Compound & Case & Theory & Remark & net Bader charge of the reacting Zr atom at the saddle point [e] & net Bader charge of the reacting O atom at the saddle point [e] & net Bader charge of the reacting Zn atom at the saddle point [e] & net Bader charge of the reacting C atom at the saddle point [e] \\
\hline
uncovered monoclinic ZrO$_{2}$($\bar{1}$11) & reaction ZnEt* → Zn* + Et* (further dissociation; following ZnEt2 → ZnEt* + Et*; the grafted Zn is bonded to one O of the surface), 1.33 nm² surface cell & r2SCAN+rVV10 & the saddle may be that of another motion & 2.55 & -1.28 & 1.24 & -0.39 \\